{"formula": "scandium copper indium oxide (ScCu2InO4)", "sg": "P-3m1", "case": "under biaxial strain of -3% in the (0001) plane", "xc": "LAK", "calculated electronic band gap [eV]": 1.1}
{"formula": "inverse perovskite Ba3OPb", "xc": "DFT (PBEsol)", "E_form [eV/atom]": -1.4}